First-principles data

Calculations on a (21-34)-oriented ordered Sr0.5Ca0.5Te surface (R-3m) (outermost layer SrCaTe2, subsurface SrCaTe2, from the bulk band edges) with HSE06 yield an electron affinity χ of 2.54 eV.
With HSE06, we obtain for a (110)-oriented Na2TiCl4 surface (Pbam) (outermost layer Na, subsurface Cl, from the bulk band edges) an electron affinity χ of 1.46 eV.
With r2SCAN, we obtain for the (110) surface of Ba2MgMoO6 (Fm-3m) (ending in 2 O over Ba2MgMoO2, from the bulk band edges) an electron affinity χ of 3.63 eV.
Calculations on a (101)-oriented AgZn2GaSe4 surface (I-42m) (outermost layer half a layer of Ag, subsurface Se, from the bulk band edges) with r2SCAN yield an electron affinity χ of 4.42 eV.
With r²SCAN+rVV10, we obtain for a (71-2)-oriented Ba6TeSe2S3 surface (C2/m) (outermost layer Ba2SeS (out of Ba6TeSe2S3), subsurface Ba6TeSe2S3, from the bulk band edges) an electron affinity χ of 2.33 eV.
Calculations on a (100) slab of CaAlSiN3 (CASN) (P21) (outermost layer AlN, subsurface Ca, from the bulk band edges) with HSE06 yield an electron affinity χ of -0.39 eV.
Calculations on a (010)-oriented Sr2Ni(PO4)2 surface (P21/c) (outermost layer Sr, subsurface O, from the bulk band edges) with HSE06 yield an electron affinity χ of 0.97 eV.
With r2SCAN, we obtain for a (20-1)-oriented Cu2MgIn2S5 surface (Cm) (outermost layer half a layer of Cu, subsurface S and In, from the bulk band edges) an electron affinity χ of 4.05 eV.